Simulation summary

We ran transition-state theory on rev-vdW-DF2//r²SCAN+rVV10 on the reaction Ru(C5H5)* + H2 → RuH* + CpH on amorphous SiO2 with 4.1 OH per nm², carrying the product of O-H* + RuCp2 → O-Ru(C5H5)* + CpH (cell footprint 1.45 nm², gas pressure set to 10 Pa) (remark: not checked against measurements; a lower path may exist; a structure isn't fully relaxed; one patch of a glass that a learned potential made; the precursor's own reaction is doubtful; the product can fall back, so it assumes a further step that takes 1 s; the slab has a lower form) and found that its log10 of the net rate per site in s⁻¹, ignoring competing reactions (150 °C) is -14.2, its log10 of the net rate per site in s⁻¹, ignoring competing reactions (250 °C) is -13.7, its log10 of the net rate per site in s⁻¹, ignoring competing reactions (350 °C) is -13.3 and its log10 of the net rate per site in s⁻¹, ignoring competing reactions (450 °C) is -13.0.

When Pca21-phase ZrO2 with Mo on 12.5% and vacancies on 6.25% of the cation sites, the vacancies compensating the dopant charge (zero stress, one Zr26Mo4O64 special quasirandom structure (SQS)) is calculated with HSE06 (remark: not checked against measurements; the polar phase is strongly distorted), the mean optical permittivity is 4.66.

We ran PBEsol on the band of the antisymmetric deformation of GeH3 bonded to Si (one mode per cell) at the reacting site after the step Ge2H6(g) → GeH3* + GeH3* (at neighbouring atoms of two dimers in one row (bare Si and bare Ge)) on H/Si(001)-(2×1) (fully covered apart from the reacting sites) (A_cell = 2.4 nm²) (remark: the product may have lower forms) and found that its harmonic wavenumber is 844 cm-1.

We ran r²SCAN+rVV10 on the reaction O-H* + HfCl4 → O-HfCl3* + HCl (first ligand exchange) on hydroxylated α-Al2O3(1-102), with 4.1 terminal OH and 4.1 bridging OH per nm² (lateral cell area of 1.22 nm²) and found that its length of the new Hf-O bond in the product is 2.14 Å.